Simulation summary

rev-vdW-DF2 gives [CH3][N]1[SiH]2[N]([CH3])[C]12[CH3] adsorbed on Ni/Si-terminated NiSi(010) (axes b < a < c) (remark: a pose with a barely broken bond is lower; some starts fell apart, so it may be short-lived) a zero-point energy change on adsorption of 0.05 eV, a net Bader charge on the adsorbate of -0.66 e, a work function change on adsorption (one adsorbate per 1.16 nm²) of -0.90 eV and a highest harmonic wavenumber of the adsorbate of 3033 cm-1.
r²SCAN with semicore states predicts that an O atom (bonded to 1 In and 3 Zn at 1.89 to 2.14 Å) in amorphous In-Zn oxide (In:Zn = 2:1) (defect-free, quenched sample 6) (remark: such values missed their lab check; a learned potential made the glass) has a quadrupole coupling C_Q of ¹⁷O of 2.09 MHz.
RPBE on rescaled PBEsol geometries gives adsorbed atomic P on the (111) surface of Cu in Fm-3m (unreconstructed, with the B step (close-packed, with a triangular microfacet), on the vicinal (332) surface with terraces 11.7 Å wide, one P per 7.6 Å of step, with P at the step, bonded to 1 Cu of the step's foot, 2 Cu of the step's edge and 2 Cu of the terrace) (remark: not checked against measurements) an energy relative to its best terrace site of -0.61 eV.
LDA on r²SCAN+rVV10 geometries gives a shorted Hf0.5Zr0.5O2-based FeCAP (Pca21 phase, (111) orientation) with Pt(111) electrodes (6 cation planes thick, ordered alloy, fcc Pt strained to fit the film, abrupt single-domain model, polarization counted from cubic fluorite, with 1/2 H added for each outermost cation at its top interface, polarized toward the top interface) (remark: not checked against measurements; an electrode reconstructed) an out-of-plane electric field in the film (negative if it opposes the polarization) of -1.4 MV/cm.
TASK gives a Ga vacancy near the Si3N4 interface on both polar faces of Al0.25Ga0.75N (Al0.25Ga0.75N side of interface 1 (metal face (0001), against Si3N4), 3.2 Å deep, coordinated by 4 N) (remark: one site in one model; the defect moves or rebonds away from this site; the same calculation in HSE06 missed its lab check) a transition level above valence band of Al0.25Ga0.75N (+3/0) of 0.24 eV.
r²SCAN gives a Ge dangling bond back-bonded to three Ge atoms near the HfO2/Ge(001) interface (0.6 Å into the Ge from interface 1, the upper (001) face of Ge against HfO2, total charge 0, reaction: Ge-H → H in one of that atom's back bonds) (remark: one path at one site in one model; the bonds that change differ from those named; not checked against measurements) an energy of the transition state relative to the neutral passivated site alone of 0.42 eV and an energy of the final state relative to the neutral passivated site alone of 0.29 eV.
LAK on r²SCAN geometries gives a Ga atom (bonded to 4 O at 1.82 to 1.89 Å) (the 4th highest in coupling of 4 such) in amorphous In-Ga oxide (In:Ga = 1:5) (defect-free, quenched sample 4) (remark: such values missed their lab check; a learned potential made the glass) a quadrupole coupling C_Q of ⁷¹Ga of -11.5 MHz.
r²SCAN predicts that titanium incorporated on the zirconium sublattice adjacent to an oxygen vacancy in m-ZrO2 (ground-state configuration in each charge state) (remark: not checked against measurements) has a lowest principal value of the elastic dipole (positive if it expands the crystal) (charge +2, Fermi level at the valence band top) of -13.9 eV, a middle principal value of the elastic dipole (positive if it expands the crystal) (charge +2, Fermi level at the valence band top) of -4.7 eV and a highest principal value of the elastic dipole (positive if it expands the crystal) (charge +2, Fermi level at the valence band top) of -1.2 eV.
HSE06 gives a Si dangling bond (backed by three O) with added CH3 near the interface of SiO2 on the polar faces of 4H-SiC (4.6 Å into the amorphous SiO2 from interface 1, the Si face, (0001), of 4H-SiC against SiO2) (remark: one site in one model; the site was built around H, so may be tight; a lower structure may be missing; not checked against measurements) a passivation reaction energy (negative if exothermic) exchanging atoms with graphite and H2 molecules (Fermi level at mid-gap of 4H-SiC) of -2.30 eV and a passivation reaction energy (negative if exothermic) from CH4, releasing 1/2 H2 (Fermi level at mid-gap of 4H-SiC) of -0.93 eV.
r²SCAN predicts that cleavage along the (110) plane of TiO2 in I4_1/amd (anatase structure, cut between atomic planes 1.34 Å apart, with Ti and O outermost on both sides) has a traction (at a rigid opening of 0.15 Å) of 18.8 GPa, a traction (at a rigid opening of 0.3 Å) of 29.0 GPa, a traction (at a rigid opening of 0.45 Å) of 33.1 GPa, a traction (at a rigid opening of 0.53 Å) of 33.5 GPa, a traction (at a rigid opening of 0.6 Å) of 33.2 GPa and a traction (at a rigid opening of 0.8 Å) of 30.2 GPa.
PBE0-D3(BJ) on r²SCAN+rVV10 geometries gives one He atom in glassy In2O3 (at one cell's bottleneck, in a ring of 4 In and 4 O atoms, centred 1.68 Å from the nearest atom of the undisturbed glass, closest contact He to O 2.03 Å) (remark: not checked against measurements; a learned potential made the glass; a lower path may be missing) a barrier to permeation (highest point of the easiest path through the glass, relative to the free gas) of 2.00 eV and a barrier to diffusion (highest point of the easiest path through the glass, relative to the lowest site) of 1.51 eV.
LAK on r²SCAN geometries gives an O atom (bonded to 1 Ga and 2 Zn at 1.80 to 1.93 Å) in amorphous In-Ga-Zn oxide (In:Ga:Zn = 1:2:1) (defect-free, quenched sample 6) (remark: such values missed their lab check; a learned potential made the glass) a quadrupole coupling C_Q of ¹⁷O of 4.84 MHz.